First-principles data

Q: What does ωB97M-V/SMD//B3LYP-D4 give for HF-induced Ge-Ge bond breaking in GeH2(GeH3)-GeH3 (a germanium cluster model) in water (direct mechanism with no adduct intermediate, 4 additional explicit waters, etchant concentration 1 mol/L) (remark: this method missed its lab check; a structure keeps a stray imaginary mode)?
A: The ΔG(separated reactants → TS, 25 °C) for concerted Ge–F formation, Ge–Ge cleavage and 4 H transfers is 152.4 kJ/mol.

Task: estimate the LC-ωPBE-D3(BJ)/SMD//B3LYP-D4 result for the aqueous-phase H2O + SiH3-SiH3 step cleaving the Si-Si bond (cluster representation of silicon) (no added explicit water, 1 mol L⁻¹ etchant, direct reaction path bypassing any adduct) (remark: this method missed its lab check).
Answer: Gibbs free energy of the TS relative to separated reactants, Si-O formation with Si-Si cleavage and H transfer, at 25 °C 191.1 kJ/mol and Gibbs free energy of the product complex relative to the separated reactants at 25 °C -46.0 kJ/mol